Computed values

crystal & space group & case & functional & remark & result & observed \\
\hline
ZrPt3Se5Te3 & P3m1 & neutral Se vacancy (site 1 of 5), 36-atom cell & optB88-vdW & - & density of states within about 0.4 eV of the Fermi level 0.352 states/eV per atom & - \\
Sr2MgPd4Si3 & P-4m2, #115 & germanium substitutional on silicon (4-fold site), substituted fraction x = 1/12 & HSEsol & - & density of states within about 0.4 eV of the Fermi level 0.397 states/eV per atom & - \\
ZrGeO4 & C2/c, #15 & bismuth substitutional on germanium, substituted fraction x = 1/4 & HSE06 hybrid DFT & - & computed widest gap near the Fermi level 2.438 eV; computed gap between filled and empty levels 0.948 eV; net spin moment of the cell 1 μB; largest spin moment on one atom 0.208 μB & - \\
PbCd2SeTe2 & Cm & (010) surface, 9.0 Å film & HSE12s & - & ionization potential 5.35 eV & - \\
pseudobrookite-type MgTi2O5 & - & gallium substitutional on magnesium, with 25% gallium & r2SCAN+D3(BJ)-ATM & - & computed widest gap near the Fermi level 3.214 eV; computed gap between filled and empty levels 0.000 eV & undoped MgTi2O5 (Cmcm): band gap 3.6 eV (298 K) \\
Si2CGe & Cm & Ga substituting for Si (site 4 of 6), 5.56% Ga & DFT (PBEsol) & - & density of states within about 0.4 eV of the Fermi level 0.152 states/eV per atom & - \\
IrRh5Al6 & C2/m, #12 & gallium substitutional on aluminum (next to 2 Ir and 6 Rh), substituted fraction x = 1/18 & BEEF-vdW & doubtful: it includes the strain energy of another functional's geometry & substitution energy 0.96 eV & - \\
La4Y4Sc (100) surface & I4/mmm, #139 & 10.6 Å thick & DFT (PBEsol) & - & work function 3.02 eV & - \\
BaZn3Ga & I4mm, #107 & neutral gallium vacancy, calculated in a cell of 25 atoms & HSE06 hybrid DFT & - & density of states within about 0.4 eV of the Fermi level 0.410 states/eV per atom & - \\
B1 ZnO & - & iron substitutional on zinc, substituted fraction x = 1/16 & DFT (PBEsol) & doubtful: the moment doesn't fit the electron count, so bands are partly filled on this k-mesh & net spin moment of the cell 4.406 μB; largest spin moment on one atom 3.618 μB & - \\
HfPdCu & - & slab cut parallel to the (110) plane, ~7 Å thick & DFT-LDA & - & density of states within about 0.2 eV of the Fermi level 0.641 states/eV per atom & - \\
RuPtP & - & slab cut parallel to the (110) plane, ~8 Å thick & DFT-LDA & - & computed band gap 0.00 eV & - \\
NbPdSi (10-10) surface & P-62m, #189 & 3.7 Å thick & r2SCAN meta-GGA & - & work function 4.60 eV & - \\
W2RuSe4 (001) surface & P-1, #2 & 13.4 Å thick & DFT (PBEsol) & - & electron affinity 4.68 eV & - \\
MgTiPt6 & P4/mmm, #123 & tungsten substitutional on titanium, substituted fraction x = 1/4 & DFT (PBEsol) & - & density of states within about 0.4 eV of the Fermi level 0.528 states/eV per atom & - \\
BeZn2Se2Te & P3m1 & - & HSE06 hybrid DFT & - & computed smallest direct gap 2.321 eV & - \\